Simulation summary

Calculations on an O atom (bonded to 3 In and 1 Ga; 2.93 Å from the defect) at an O vacancy holding one H (charge -1; as H on metal; the missing O was bonded to 2 In and 1 Ga; nearest metals Zn at 1.7 Å, In at 2.0 Å, In at 2.5 Å, Zn at 3.0 Å and Ga at 3.5 Å) in a-InGaZnO4 obtained at a quenching rate of 270 K ps⁻¹ with r²SCAN (remark: not checked against measurements; a learned potential made the glass; it may ionize in a larger cell; metals trap two of the electrons, and in HSE06 such forms are almost never as stable as charge +1; without the cell's charged background, about 0.2 eV higher per unit of positive charge; with the core hole its sign may differ) yield an O 1s XPS binding energy shift (initial-state approximation) referenced to the mean of all O sites in the defect-free film of 0.22 eV and an initial-state O 1s core-level binding energy shift relative to the same atom in the defect-free structure of -0.16 eV.

With transition-state theory with Eckart tunneling on ωB97M-V//ωB97X-D3(BJ), we obtain for the gas-phase reaction Ru(chd)(CO)2 + cyclo[NHSiH2NHSiH2] → RuH(cyclo[NSiH2NHSiH2])(chd)(CO)2 (second reactant: a molecular model of a silazane ring of two Si; surface modeled: silicon nitride; chd: 1,3-cyclohexadiene) (remark: not checked against measurements; the pair has a much lower bound form, so the molecule may stay on the site instead; a structure keeps a stray imaginary mode) a base-10 logarithm of the high-pressure-limit probability of reaction per collision at 100 °C of -14.5, a base-10 logarithm of the high-pressure-limit probability of reaction per collision at 200 °C of -12.8, a base-10 logarithm of the high-pressure-limit probability of reaction per collision at 300 °C of -11.6 and a base-10 logarithm of the high-pressure-limit probability of reaction per collision at 400 °C of -10.8.

With optB88-vdW//rev-vdW-DF2, we obtain for an adlayer of atomic N on Ni-terminated δ-Ni2Si(100) (axes b < a < c) (1.05 nm² cell) (remark: not checked against measurements; the surface itself rearranges; may be far too high, as forms that rebuild the surface were set aside) an average formation energy per adsorbate with respect to N2 gas, 7.6 adsorbates/nm² of 0.32 eV and an average formation energy per adsorbate with respect to N2 gas, 9.6 adsorbates/nm² of 0.41 eV.

With HSE06, we obtain for the F_O-F_O complex in cubic yttrium(III) oxide [Ia-3] (in its lowest form at each charge) (remark: not checked against measurements) a relaxation volume for q = -1, E_F at the VBM of 10.5 Å³ and a trace of the relaxation volume tensor for q = -1, E_F at the CBM of 5.8 Å³.

With r2SCAN+rVV10, we obtain for In2O3(111) (bixbyite phase, hydroxylated, 3.4 μ-OH/nm²) + 4.5 adsorbed HCl/nm² (1.78 nm² cell) (remark: a rebuilt layer, which a real surface needn't reach; from a provisional projection) an average H–O ICOHP of added H bonded to 1 O of -9.05 eV and an avg. H-O bond order from ICOBI, added H on 1 O of 0.76.

With r2SCAN+rVV10, we obtain for the reaction Si-H + HBr → Si-Br + H2 of one molecule with one Si-H bond in amorphous hydrogenated silicon carbonitride (a-SiCN:H) containing 39 at.% hydrogen (Si36N22C28H54 model) (at one 1.5 Å bond picked for a low transition state, with the attacked Si bonded to 1 H, 1 N and 2 C, and the leaving H to 1 Si) (remark: the glass is a bond-switching model) a ZPE correction to the energy of the reactant complex (relative to the isolated molecule and pristine glass) of 0.03 eV and a reaction zero-point correction ΔZPE (vs. free gas and empty glass, by-product outgassed) of -0.09 eV.

With HSEsol, we obtain for the v_Si-v_Ge complex in zinc-blende Si0.5Ge0.5 (an ordered alloy, in its lowest form at each charge) (remark: the spin is unsure; not checked against measurements) a double acceptor level (−1/−2) above E_v of 0.67 eV, a pressure coefficient of the (-1/-2) transition level relative to the valence band maximum of 40 meV/GPa and a pressure coefficient of E_C − ε(-1/-2) of -57 meV/GPa.

Calculations on the dissociation step *Al(C2H5)Cl → *AlCl + *C2H5 on the Al-terminated (001) facet of theta-phase CuAl2 with harmonic transition-state theory on optB88-vdW//rev-vdW-DF2 (remark: the same calculation in rev-vdW-DF2 missed its lab check on barriers) yield a log10(k_1/s⁻¹), forward step, T = 200 °C of 7.0, a log10(k_1/s⁻¹), forward step, T = 300 °C of 8.0, a log10(k_1/s⁻¹), forward step, T = 400 °C of 8.7 and a log10 of the backward rate constant in site⁻¹ s⁻¹ at 300 °C and unit coverages of 10.7.

With RPBE + dilute-defect thermodynamics with r2SCAN vibrations, we obtain for an Al_i center in tetragonal niobium trialuminide [I4/mmm] (Al-Al dumbbell on Al's site, oriented about ⟨001⟩, D022 structure) (remark: not checked against measurements) a log10 c_eq (per lattice site) at 400 °C, stoichiometric composition of -25.6, a log10 c_eq (per lattice site) at 400 °C, Al-rich by 0.2 at.% of -22.6 and a log10 c_eq (per lattice site) at 400 °C, Nb-rich by 0.2 at.% of -27.9.

With HSE06, we obtain for the N_i-N_i complex in 4H-carborundum (4H polytype, charge -1, spin 1/2, about C1 symmetry, nucleus: Si with 4 C at 1.90 to 1.99 Å and 1 N at 1.97 Å, 1.97 Å from the atom with the most spin) (remark: this charge is never the stable one; the isotropic part lacks core polarization) a smallest-magnitude principal value of the ²⁹Si hyperfine tensor of 18.4 MHz, an intermediate-magnitude principal value of the ²⁹Si hyperfine tensor of 24.7 MHz and a largest-magnitude principal component of A(²⁹Si) of 25.8 MHz.

With PBE0-D3(BJ), we obtain for the gas-phase reaction [InMe2(OH)]2 → 2 InMe2(OH) (remark: not checked against measurements) a dissociation enthalpy at 298 K of 192.0 kJ/mol and a reaction entropy change at 298 K, 1 bar of 201 J/(mol K).

With HSE06, we obtain for an adatom of H on free-standing monolayer MoS2 (2H) under 4% biaxial tension (remark: depends on the cell's size; not checked against measurements) a binding energy of the free neutral atom to the sheet (positive if bound) of 1.07 eV.